Computed values

HSE06 run on ZrSn3Se6Te2 (P3m1), on the lattice of ZrPt3Se6Te2 finished: theoretical E_gap = 0.00 eV
HSE06 run on Al2CuPtTi2 (P-6m2), -2.4% [1-100] uniaxial strain finished: theoretical E_gap = 0.00 eV
sX-LDA run on SnSi5C2 (Pmm2) finished: theoretical E_gap = 0.00 eV
r2SCAN+rVV10 run on CoGeO2 (Cm) (remark: not the ground state) finished: theoretical E_gap = 0.18 eV